First-principles data

adsorbed SiCl3I on Si-terminated Mo5Si3(110)
functional: rev-vdW-DF2
remark: this method missed its lab check
adsorption energy (negative if bound): -0.64 eV
formation energy (against HCl(g), SiH4(g), HI(g) and H2(g)): -3.64 eV

monoclinic HfO2 (P21/c), Lu on Hf's site next to Ti on Hf's site, in its lowest form at each charge
functional: DD-r2SCAN
remark: the supercell may bias an open shell's anisotropy; not checked against measurements
lowest principal value of the elastic dipole (positive if it expands the crystal) (charge +1, Fermi level at the valence band top): -1.8 eV
middle principal value of the elastic dipole (positive if it expands the crystal) (charge +1, Fermi level at the valence band top): -0.2 eV
highest principal value of the elastic dipole (positive if it expands the crystal) (charge +1, Fermi level at the valence band top): 3.1 eV

4H-SiC (P63mc), Pd on Si's site, 4H polytype, charge -1, spin 3/2, on the hexagonal site of Si, about C3v symmetry, nucleus: C with 4 Si at 1.87 to 1.89 Å, 4.77 Å from the atom with the most spin, mean of 6 alike
functional: hybrid DFT (HSE06)
isotropic ¹³C hyperfine coupling a: 5.02 MHz
axial ¹³C hyperfine coupling b (A∥ = a + 2b): 1.12 MHz
net spin on the atom (in its Voronoi cell): 0.028 electrons
net s spin on the atom (in its PAW sphere): 0.003 electrons
net p spin on the atom (in its PAW sphere): 0.016 electrons

clean anatase TiO2(101), surface Ti atom (bonded to H and 5 O; 0.7 Å below the adsorbate-free surface's top heavy atom) beside the adsorbed product of the step SiH3* → SiH2* + H* (earlier: SiH3(NiPr2) dissociates at its bond to NiPr2), areal coverage of 0.86 per square nanometer
functional: HSE06 ΔSCF on r2SCAN+rVV10 geometries
remark: its lab check passed, but had no case like this; the product may have lower forms; less sure, as electrons probably drifted into a level that the hole pulls down; less sure for a transition metal in a compound
core-level Ti 2p3/2 binding-energy shift (relative to the substrate's own line): -0.91 eV

Si(100)-(2×1), with one H on each dimer atom, band of the bend of CH bonded to two C (mixed with the C-C stretch of CH bonded to two C; the highest in wavenumber of 9 such; one mode per cell) at the reacting site after the step Si-H* + SiPh(OMe)3 → Si-SiPh(OMe)2* + MeOH, 1.2 nm² cell
functional: DFT-PBEsol
remark: not checked against measurements; the product may have lower forms
infrared intensity (per cell, field normal to the surface): 0.2 km/mol

monoclinic ZrO2 (P21/c), Te substituting for O (Te_O), charge -1, spin 1/2, on the O site with 3 Zr at a mean 2.09 Å, about C1 symmetry, nucleus: Zr with 6 O at 2.11 to 2.26 Å and 1 Te at 2.60 Å, with the most spin
functional: PBEsol on HSE06 geometries
remark: not checked against measurements
quadrupole coupling eQVzz/h of ⁹¹Zr: -40.1 MHz

scandium interstitial in hydrogenated silicon nitride glass (SiN:H), 20 at.% hydrogen, EF = Eg/2 above the VBM
functional: DD-PBE0 on r2SCAN geometries
remark: not checked against measurements; the glass is a bond-switching model; the guest binds to a flaw of the glass in some cells
most stable charge state: 1 e

diamond-cubic Ge, In–S defect pair (In_Ge–S_Ge), at the measured lattice, charge 0, spin 1/2, about C3v symmetry, nucleus: Ge with 4 Ge at 2.45 to 2.46 Å, 3.92 Å from the atom with the most spin, mean of 6 alike
functional: DD-PBE0 on HSE06 geometries
remark: the cell is far too small for this state; sensitive to the k-mesh; rough, as it's sensitive to the k-mesh; the isotropic part lacks core polarization
isotropic ⁷³Ge hyperfine coupling a: -19.3 MHz
axial ⁷³Ge hyperfine coupling b (A∥ = a + 2b): -0.45 MHz